- Br1 Cs1 I2 (Pnma), neutral Br vacancy, 32-atom supercell: evGW@r2SCAN calculated widest gap near the Fermi level 3.275 eV, calculated gap between filled and empty levels 3.275 eV
- Ag1 Mg4 Sc3 (P4/mmm): HSE06 calculated band gap 0.00 eV
- Al1 Au1 C2 V4 (P6̄m2), (112̄0)-oriented surface, 5.8 Å thick film: HSE06 density of states within about 0.2 eV of the Fermi level 0.373 states/eV per atom
- Ge2 Hf1 O8 Zr1 (Pm), neutral Zr-on-Hf antisite, 48-atom cell, chemical potentials of the pure elements: PET-OMat-S (machine-learned potential) formation energy 0.45 eV
- HfTiBi (Pnma): rev-vdW-DF2 density of states within about 0.4 eV of the Fermi level 0.807 states/eV per atom
- RuWO5 (Pmma): PBEsol (remark: doubtful: the average over energy may be far from the value at the Fermi level itself, and can even change the other way) density of states within about 0.4 eV of the Fermi level 0.199 states/eV per atom
- B4 Co4 Fe3 Ni1 (Amm2), Cu-on-Co substitution (next to 4 B, 2 Co and 9 Fe), sublattice concentration 1/12: LDA density of states within about 0.4 eV of the Fermi level 1.038 states/eV per atom, spin polarisation near the Fermi level -28.65 %, net spin moment of the cell 23.49 μB, largest spin moment on one atom 1.795 μB
- Cu1 Nb2, (101) surface slab, thickness of about 8 Å, with substitution of the outermost Cu by Li: HSE06 work function 3.20 eV
- Ga2 Ra1 Se6 Si1 (P1): HSE06 calculated widest gap near the Fermi level 3.192 eV, calculated gap between filled and empty levels 3.192 eV
- TiV5, (110) film, about 14 Å thick ({211} on the underlying cubic axes), with Nb for the outermost V: r²SCAN density of states within about 0.2 eV of the Fermi level 1.362 states/eV per atom
- RaAg2SnS4 (I222), (010) surface, 14.5 Å film: HSE12s calculated smallest direct gap 2.187 eV
- K1 Se3 Tl1 (Cmc2₁): HISS+SOC calculated band gap 1.31 eV
- Mn3 Ni8 Sc1 (P3m1), Cu-on-Ni substitution (site 1 of 4), sublattice concentration 1/24: r²SCAN density of states within about 0.4 eV of the Fermi level 0.784 states/eV per atom, spin polarisation near the Fermi level -49.02 %, net spin moment of the cell 46.99 μB, largest spin moment on one atom 4.033 μB
- BaMgCu2 (R-3m): PBEsol volume 23.8 Å³ per atom
- Al1 La1 Y1 Zn1 (F4̄3m): LDA density of states within about 0.4 eV of the Fermi level 0.763 states/eV per atom
- Fe7 Pt6 (R3̄m), (101̄1)-oriented surface, 8.1 Å thick film: PBEsol density of states within about 0.2 eV of the Fermi level 0.838 states/eV per atom, spin polarisation near the Fermi level -49.17 %, largest spin moment on one atom 3.122 μB
- cubic AlN (F4̄3m), Cr-on-Al substitution, sublattice concentration 1/27: PBEsol+DMFT largest lasting moment of a d shell in the paramagnet 2.812 μB, largest instantaneous moment of a d shell 3.007 μB
- As4 La1 Y3 (Cmmm), neutral As vacancy (next to 2 La and 4 Y), 48-atom supercell: r²SCAN mean outward shift of the defect site's first shell of neighbours 0.062 Å, largest shift of a host atom 0.106 Å
- As1 P5 (Cm): HSE06+D3 mean spacing of the layers 5.327 Å
- H2 Ra2 Te1 (I4/mmm), (101)-oriented surface, 8.5 Å thick film: HSEsol calculated smallest direct gap 2.463 eV
- Cr2 Ge1 Se6 V1 (R3), neutral vanadium vacancy, 40-atom supercell: HSE06 density of states within about 0.4 eV of the Fermi level 0.055 states/eV per atom, spin polarisation near the Fermi level 1.32 %, net spin moment of the cell 29 μB, largest spin moment on one atom 3.180 μB
- C1 Ta2 (P3̄1m), (101̄0)-oriented surface, 17.1 Å thick film: r²SCAN calculated band gap 0.00 eV; vs experimental value: bulk C1 Ta2 (hexagonal L'3 type, P63/mmc): band gap = 0 eV (a metal, no gap)
- Cl4 Cs1 Cu2 Tl1 (I222), (100)-oriented surface, 7.4 Å thick film: r2SCAN+D3(BJ)-ATM electron affinity 2.35 eV
- Al1 Mg5 Pd1 (P4/mmm): r²SCAN density of states within about 0.4 eV of the Fermi level 0.340 states/eV per atom